DFT results

MnV2O4 [Fd-3m] by PBE0 -> calculated band gap 3.28 eV